Computed values

We ran r2SCAN on Al<sub>2</sub>InSb<sub>3</sub> (Pmn2<sub>1</sub>, No. 31) and found that its B<sub>0</sub> is 52 GPa.

We ran HSE06 on cadmium bromide (CdBr<sub>2</sub>) (Fm-3m, No. 225) and found that its cell volume per atom is 28.0 Å³ per atom.

When MnOsAl (P4/nmm) (-1% uniaxial strain along [100]) is calculated with optB88-vdW, the electronic density of states near the Fermi level (within about 0.2 eV) is 0.874 states/eV per atom.

We ran OFR2 on Au2In (Fd-3m) and found that its electronic density of states near the Fermi level (within about 0.2 eV) is 0.432 states/eV per atom.